| Formula | Symmetry | Case | Theory | Remark | Specific surface energy [J/m^2] |
|---|---|---|---|---|---|
| Ho3VO6 | R-3 | (21-31) surface | r²SCAN | - | 1.36 |
| SnCdGeAsP(0 0 1) | P1, #1 | different surface termination | r²SCAN | - | 0.83 |
| AgHgAsO4 | Cmcm | (010) surface | r²SCAN | perhaps lowered by a distortion | 0.49 |
| Mg5Te4S | I-4m2 | (101) surface | r²SCAN+rVV10 | - | 0.56 |
| CuVTi(0 0 1) | P4/nmm, #129 | - | r²SCAN | - | 2.06 |
| Cd2ZnS3 | Cc | (010) surface | r²SCAN+rVV10 | - | 0.61 |
| L21 Ni$_2$MgSb(3 3 1) | - | ISPIN = 1 | r²SCAN+rVV10 | perhaps lowered by a distortion | 1.11 |
| olivine-type Cd$_2$GeO$_4$(1 2 1) | Pnma, #62 | - | r²SCAN+rVV10 | perhaps lowered by a distortion | 1.13 |
| Zn$_2$TeSe(1 1 2) | P$\bar{4}$m2, #115 | - | r²SCAN+rVV10 | - | 0.46 |
| PbCd$_3$Ca$_4$(1 1 4) | I4/mmm, #139 | - | r²SCAN | - | 0.67 |
| MgB(0001) | R$\bar{3}$m, #166 | - | r²SCAN+rVV10 | - | 1.06 |
| Sn$_2$Pd$_2$NbSc(11$\bar{2}$0) | R3m, #160 | - | r²SCAN | - | 1.73 |
| BaSb$_2$O$_6$(10$\bar{1}$1) | P$\bar{3}$1m, #162 | - | r²SCAN | - | 0.88 |
| BiAlB$_2$O$_6$(1 1 1) | C2, #5 | - | r²SCAN | - | 0.86 |
| BaAuSn3 | I4mm | (110) surface | r²SCAN | - | 0.57 |
| AgMoO$_6$As(0 1 1) | P2$_1$2$_1$2$_1$, #19 | - | r²SCAN | - | 0.37 |
| Mn$_3$LiO$_6$(3 1 0) | C2/c, #15 | - | r²SCAN | may be polar | 1.06 |
| HgAg$_2$SiS$_4$(1 1 0) | Pmn2$_1$, #31 | - | r²SCAN+rVV10 | - | 0.31 |
| V$_3$N$_2$(1 3 1) | C2/m, #12 | - | r²SCAN | - | 1.65 |
| Sc3IrAl3Si2 | P-62m | (11-21) surface | r²SCAN | - | 1.63 |
| ilmenite-type TiCdO$_3$(10$\bar{1}$7) | - | - | r²SCAN+rVV10 | - | 1.11 |
| OsSc$_6$O$_{12}$(21$\bar{3}$1) | R$\bar{3}$, #148 | - | r²SCAN | - | 1.01 |
| Li2Co3NbO8 | P63mc | (10-10) surface, no spin | r²SCAN+U | may be polar | 1.85 |
| Ti6MoCo5 | Immm | (100) surface | r²SCAN | - | 2.39 |